Calculated properties

La6FeCoIn2 in I4mm, (110) surface, ending in La2In2 over La4FeCo and, on the other side, ending in La4FeCo over La2In2 by DFT-r2SCAN → average surface energy of the two slab faces 0.74 J/m², mean surface stress (f_xx + f_yy)/2 (tension positive) 0.7 N/m
ScMnAsO(102) in P4/nmm, no. 129, MnO-terminated, with As beneath, from the bulk band edges by DFT-r2SCAN → ionization potential 4.29 eV
kyanite-type Al2GeO5 in P-1, no. 2, native Ge interstitial by r2SCAN with HSE06 band edges (remark: further charges may be stable) → emission FWHM at 300 K for hole capture in charge state +2 0.81 eV
Tb2Ni2In in Cmmm, (110) surface, ending in half a plane of In over Ni by DFT-r2SCAN → E_surf 1.55 J/m²
Chevrel-phase Mo3Te4, neutral missing Te atom, 6c site (0, 0, 0.21), under Te-rich conditions by DFT-r2SCAN → E_form 2.26 eV
CdS in R3m, (11-20) surface, ending in CdS over CdS, from the bulk band edges by r2SCAN+rVV10 → ionization potential 6.32 eV; vs experiment: CdS (P63mc): ionisation energy 7.21 eV
MgGa2V3O8(001) in C2/m, no. 12, Mg-terminated, with Ga beneath, from the bulk band edges by DFT-r2SCAN → CBM depth below vacuum 3.23 eV
Ba4PtTi2O10 in Cmce, no. 64, native O interstitial by r2SCAN with HSE06 band edges (remark: further charges may be stable) → ε(0/2-) − E_v 2.15 eV, E_c − ε(0/2-) 1.56 eV